Calculated properties

According to DFT (LDA), Hf4N4SO (Cmmm) (remark: doubtful: the cell and its end members may not have kept one structure) has an energy of mixing from Hf2N2O and Hf2N2S in the I4/mmm structure of 65.58 meV/atom.